Simulation summary

Within r2SCAN meta-GGA, a Zn atom (bonded to 4 O and 1 H; to 4 O without the defect; 1.88 Å from the defect) at an O vacancy with one H 3.9 Å away (charge -1; as H on metal; the missing O was bonded to 1 In and 3 Zn; the metals nearest to the vacant site are Zn at 1.5 Å, Zn at 1.7 Å, Zn at 1.8 Å, Zn at 2.6 Å and Zn at 2.9 Å) in a-In-Zn-O (cation ratio In:Zn = 1:3) (remark: such values missed their lab check; a learned potential made the glass; metals trap two of the electrons, and in HSE06 such forms are almost never as stable as charge +1) is found to have a C_Q (e²qQ/h) of ⁶⁷Zn of -17.8 MHz and an asymmetry parameter of the nuclear quadrupole interaction of 0.84. A Zn atom (bonded to 4 O at 1.92 to 2.05 Å) (the lower in coupling of 2 such) in amorphous In-Ga-Zn-O (In:Ga:Zn = 1:1:4) (quenched sample no. 5, free of defects) was studied in r2SCAN with semicore states (remark: such values missed their lab check; a learned potential made the glass), where its C_Q (e²qQ/h) of ⁶⁷Zn equals -17.5 MHz. Within LAK on r2SCAN geometries, a Zn atom (bonded to 5 O at 2.01 to 2.39 Å) in a-In-Zn-O (cation ratio In:Zn = 2:1) (quenched sample no. 4, free of defects) (remark: such values missed their lab check; a learned potential made the glass) is found to have a C_Q (e²qQ/h) of ⁶⁷Zn of -10.6 MHz. Within LAK on r2SCAN geometries, a Zn atom (bonded to 3 O at 1.83 to 1.94 Å) in a-Ga-Zn-O (cation ratio Ga:Zn = 1:2) (quenched sample no. 4, free of defects) (remark: such values missed their lab check; a learned potential made the glass) is found to have a C_Q (e²qQ/h) of ⁶⁷Zn of 54.1 MHz. A Zn atom (bonded to 4 O; 3.04 Å from the defect) at an O vacancy with one H 3.5 Å away (charge -1; as H on metal; the missing O was bonded to 1 In and 3 Zn; the metals nearest to the vacant site are In at 1.6 Å, Zn at 1.9 Å, Zn at 2.6 Å, Zn at 2.6 Å and Zn at 3.0 Å) in a-In-Zn-O (cation ratio In:Zn = 1:5) was studied in HSE06 on r2SCAN geometries (remark: such values missed their lab check; a learned potential made the glass; metals trap two of the electrons, and in HSE06 such forms are almost never as stable as charge +1; includes a lasting rearrangement of the glass), where its C_Q (e²qQ/h) of ⁶⁷Zn equals 25.9 MHz. Within HSE06 on r2SCAN geometries, a Zn atom (bonded to 4 O; 3.60 Å from the defect) at an O vacancy (charge +2; the missing O was bonded to 1 Ga and 3 Zn; nearest metals Zn at 2.1 Å, Zn at 2.3 Å, Ga at 2.9 Å, Zn at 2.9 Å and Zn at 3.4 Å) in amorphous In-Ga-Zn-O (In:Ga:Zn = 1:1:2) (remark: such values missed their lab check; a learned potential made the glass) is found to have a C_Q (e²qQ/h) of ⁶⁷Zn of 24.9 MHz. Within LAK on r2SCAN geometries, a Zn atom (bonded to 4 O; 3.47 Å from the defect) at an O vacancy holding one H (charge +1; as H on metal; the missing O was bonded to 1 Ga and 3 Zn; nearest metals Zn at 1.7 Å, Zn at 2.1 Å, Ga at 2.7 Å, Zn at 2.7 Å and Ga at 3.5 Å) in amorphous In-Ga-Zn oxide (In:Ga:Zn = 1:3:6) (remark: such values missed their lab check; a learned potential made the glass) is found to have a C_Q (e²qQ/h) of ⁶⁷Zn of 18.8 MHz. Within LAK on r2SCAN geometries, a Zn atom (neighbours O at 1.95, 1.97, 2.06 and 2.12 Å; nearest metal Ga at 2.84 Å; 3.94 Å from the defect) at an O vacancy (charge +2; the missing O was bonded to 3 Ga; nearest metals Ga at 2.5 Å, Ga at 3.3 Å, Zn at 3.3 Å, Zn at 3.4 Å and Ga at 3.5 Å) in a-Ga-Zn-O (cation ratio Ga:Zn = 2:1) (remark: such values missed their lab check; a learned potential made the glass; includes a lasting rearrangement of the glass) is found to have a C_Q (e²qQ/h) of ⁶⁷Zn of -20.7 MHz and an asymmetry parameter of the nuclear quadrupole interaction of 0.86. A Zn atom (bonded to 5 O at 1.94 to 2.37 Å) in amorphous In-Ga-Zn oxide (In:Ga:Zn = 1:4:1) (defect-free, quenched sample 8) was studied in r2SCAN with semicore states (remark: such values missed their lab check; a learned potential made the glass; the sign means little, as η is near 1), where its C_Q (e²qQ/h) of ⁶⁷Zn equals -20.9 MHz. Within HSE06 on r2SCAN geometries, a Zn atom (bonded to 4 O; 2.49 Å from the defect) at interstitial H (charge +1; as a hydroxyl; nearest metals Zn at 2.5 Å, Ga at 2.5 Å, Zn at 2.5 Å, In at 2.7 Å and In at 2.7 Å) in amorphous In-Ga-Zn oxide (In:Ga:Zn = 2:1:2) (remark: such values missed their lab check; a learned potential made the glass; includes a lasting rearrangement of the glass) is found to have a C_Q (e²qQ/h) of ⁶⁷Zn of 24.2 MHz. A Zn atom (bonded to 5 O; 2.41 Å from the defect) at interstitial H (charge -1; as a hydroxyl; nearest metals Zn at 2.3 Å, Zn at 2.4 Å, Ga at 2.7 Å, Zn at 2.9 Å and Ga at 3.0 Å) in amorphous In-Ga-Zn-O (In:Ga:Zn = 2:1:3) was studied in r2SCAN meta-GGA (remark: such values missed their lab check; a learned potential made the glass; it may ionize in a larger cell; metals trap two of the electrons, and in HSE06 such forms are almost never as stable as charge +1), where its C_Q (e²qQ/h) of ⁶⁷Zn equals 24.2 MHz and its asymmetry parameter of the nuclear quadrupole interaction equals 0.82. Within HSE06 on r2SCAN geometries, a Zn atom (bonded to 4 O; 3.52 Å from the defect) at interstitial H (charge -1; as H on metal; nearest metals In at 1.8 Å, Zn at 2.1 Å, Ga at 2.7 Å, Zn at 3.1 Å and Ga at 3.5 Å) in amorphous In-Ga-Zn-O (In:Ga:Zn = 3:2:1) (remark: such values missed their lab check; a learned potential made the glass; usually not the lowest form at this charge) is found to have a C_Q (e²qQ/h) of ⁶⁷Zn of 23.9 MHz. Within LAK on r2SCAN geometries, a Zn atom (bonded to 4 O at 1.98 to 2.01 Å) in amorphous In-Ga-Zn-O (In:Ga:Zn = 1:2:1) (quenched sample no. 6, free of defects) (remark: such values missed their lab check; a learned potential made the glass) is found to have a C_Q (e²qQ/h) of ⁶⁷Zn of 26.5 MHz. A Zn atom (bonded to 4 O and 1 H; to 5 O without the defect; 1.75 Å from the defect) at an O vacancy with one H 2.6 Å away (charge -1; as H on metal; the missing O was bonded to 1 In, 1 Ga and 1 Zn; the metals nearest to the vacant site are In at 1.5 Å, Ga at 1.6 Å, Ga at 2.6 Å, Ga at 3.5 Å and Ga at 3.6 Å) in amorphous InGaZnO₄ was studied in HSE06 on r2SCAN geometries (remark: such values missed their lab check; a learned potential made the glass; the structure isn't a minimum in HSE06; metals trap two of the electrons, and in HSE06 such forms are almost never as stable as charge +1), where its C_Q (e²qQ/h) of ⁶⁷Zn equals 7.3 MHz. A Zn atom (bonded to 4 O; to 3 O without the defect; 3.50 Å from the defect) at an O vacancy with one H 2.2 Å away (charge -1; as H on metal; the missing O was bonded to 3 Ga; the metals nearest to the vacant site are Ga at 1.6 Å, Ga at 1.6 Å, Ga at 2.5 Å, Ga at 3.2 Å and Ga at 3.3 Å) in amorphous In-Ga-Zn-O (In:Ga:Zn = 1:3:2) was studied in r2SCAN meta-GGA (remark: such values missed their lab check; a learned potential made the glass; metals trap two of the electrons, and in HSE06 such forms are almost never as stable as charge +1), where its C_Q (e²qQ/h) of ⁶⁷Zn equals 28.1 MHz and its asymmetry parameter of the nuclear quadrupole interaction equals 0.70. Within r2SCAN meta-GGA, a Zn atom (bonded to 4 O; 3.54 Å from the defect) at an O vacancy with one H 3.7 Å away (charge -1; as H on metal; the missing O was bonded to 2 In and 2 Zn; the metals nearest to the vacant site are Zn at 1.8 Å, In at 2.0 Å, Zn at 2.3 Å, In at 2.7 Å and In at 3.4 Å) in amorphous In-Ga-Zn-O (In:Ga:Zn = 5:1:6) (remark: such values missed their lab check; a learned potential made the glass; it may ionize in a larger cell; metals trap two of the electrons, and in HSE06 such forms are almost never as stable as charge +1) is found to have a C_Q (e²qQ/h) of ⁶⁷Zn of 13.2 MHz and an asymmetry parameter of the nuclear quadrupole interaction of 0.58. A Zn atom (bonded to 4 O; 3.59 Å from the defect) at an O vacancy (charge +2; the missing O was bonded to 4 In; nearest metals In at 2.3 Å, In at 2.5 Å, In at 2.6 Å, Zn at 3.2 Å and In at 3.4 Å) in amorphous In-Ga-Zn-O (In:Ga:Zn = 4:2:3) was studied in r2SCAN meta-GGA (remark: such values missed their lab check; a learned potential made the glass), where its C_Q (e²qQ/h) of ⁶⁷Zn equals -17.8 MHz and its asymmetry parameter of the nuclear quadrupole interaction equals 0.53. Within r2SCAN with semicore states, a Zn atom (bonded to 4 O at 1.92 to 2.02 Å) (the lower in coupling of 2 such) in a-In-Zn-O (cation ratio In:Zn = 1:1) (quenched sample no. 7, free of defects) (remark: such values missed their lab check; a learned potential made the glass) is found to have a C_Q (e²qQ/h) of ⁶⁷Zn of 17.5 MHz. Within r2SCAN meta-GGA, a Zn atom (bonded to 4 O; 3.82 Å from the defect) at an O vacancy holding one H (charge -1; as H on metal; the missing O was bonded to 3 In; nearest metals In at 1.8 Å, In at 2.1 Å, In at 2.4 Å, In at 3.4 Å and In at 3.6 Å) in amorphous In-Zn oxide (In:Zn = 5:1) (remark: such values missed their lab check; a learned potential made the glass; it may ionize in a larger cell; metals trap two of the electrons, and in HSE06 such forms are almost never as stable as charge +1) is found to have a C_Q (e²qQ/h) of ⁶⁷Zn of -19.5 MHz and an asymmetry parameter of the nuclear quadrupole interaction of 0.84. Within LAK on r2SCAN geometries, a Zn atom (bonded to 4 O at 1.96 to 2.06 Å) (the 2nd highest in coupling of 3 such) in a-Ga-Zn-O (cation ratio Ga:Zn = 1:5) (quenched sample no. 4, free of defects) (remark: such values missed their lab check; a learned potential made the glass) is found to have a C_Q (e²qQ/h) of ⁶⁷Zn of 20.4 MHz. A Zn atom (bonded to 5 O; 3.35 Å from the defect) at an O vacancy (charge 0; the missing O was bonded to 1 In, 1 Ga and 1 Zn; nearest metals Ga at 1.4 Å, Zn at 1.6 Å, In at 2.1 Å, Zn at 3.3 Å and Zn at 3.4 Å) in amorphous In-Ga-Zn-O (In:Ga:Zn = 5:1:3) was studied in r2SCAN meta-GGA (remark: such values missed their lab check; a learned potential made the glass), where its C_Q (e²qQ/h) of ⁶⁷Zn equals 13.4 MHz and its asymmetry parameter of the nuclear quadrupole interaction equals 0.74. Within r2SCAN with semicore states, a Zn atom (bonded to 4 O at 1.90 to 2.01 Å) in a-Ga-Zn-O (cation ratio Ga:Zn = 5:1) (quenched sample no. 3, free of defects) (remark: such values missed their lab check; a learned potential made the glass) is found to have a C_Q (e²qQ/h) of ⁶⁷Zn of 24.1 MHz. A Zn atom (bonded to 5 O at 2.04 to 2.35 Å) in a-In-Zn-O (cation ratio In:Zn = 1:2) (quenched sample no. 5, free of defects) was studied in LAK on r2SCAN geometries (remark: such values missed their lab check; a learned potential made the glass), where its C_Q (e²qQ/h) of ⁶⁷Zn equals -16.6 MHz. Within LAK on r2SCAN geometries, a Zn atom (bonded to 4 O at 1.88 to 2.11 Å) in amorphous In-Ga-Zn oxide (In:Ga:Zn = 3:1:1) (defect-free, quenched sample 8) (remark: such values missed their lab check; a learned potential made the glass) is found to have a C_Q (e²qQ/h) of ⁶⁷Zn of 29.6 MHz. A Zn atom (bonded to 4 O; 3.43 Å from the defect) at an O vacancy holding one H (charge +1; as H on metal; the missing O was bonded to 3 In; nearest metals In at 2.1 Å, In at 2.3 Å, In at 2.5 Å, In at 3.1 Å and In at 3.2 Å) in amorphous In-Ga-Zn-O (In:Ga:Zn = 4:1:1) was studied in HSE06 on r2SCAN geometries (remark: such values missed their lab check; a learned potential made the glass), where its C_Q (e²qQ/h) of ⁶⁷Zn equals -27.5 MHz. Within r2SCAN meta-GGA, a Zn atom (bonded to 4 O and 1 H; to 4 O without the defect; 1.82 Å from the defect) at interstitial H (charge -1; as H on metal; nearest metals Zn at 1.6 Å, Zn at 1.8 Å, Ga at 2.9 Å, Zn at 3.2 Å and Zn at 3.3 Å) in a-Ga-Zn-O (cation ratio Ga:Zn = 1:1) (remark: such values missed their lab check; a learned potential made the glass; usually not the lowest form at this charge) is found to have a C_Q (e²qQ/h) of ⁶⁷Zn of 7.8 MHz and an asymmetry parameter of the nuclear quadrupole interaction of 0.63.